1. otherwise H-covered Si(001)-2×1 at ε∥ = −3.0%, reaction Cl* + H* → HCl(g) (recombinative desorption) at neighbouring atoms of two dimers in one row (Si-Cl and Si-H), 2.22 nm² slab cell: rev-vdW-DF2//r²SCAN+rVV10 (remark: not checked against measurements; a state with two lone dangling bonds may have a lower, spin-polarized form) reaction energy to the separated products 3.14 eV, energy of reaction to the adsorbed products (desorption not included) 2.79 eV, energy of desorption of the gaseous product 0.35 eV
2. Cl occupying the oxygen site in a-In2O3, charge +1, as a chloride ion, with Cl bonded to In at 2.52 Å, In at 2.73 Å, In at 2.95 Å: r2SCAN (remark: a learned potential made the glass) highest harmonic LVM wavenumber of the defect in a rigid host 269 cm-1, AIM charge q(Cl) of that atom -0.68 e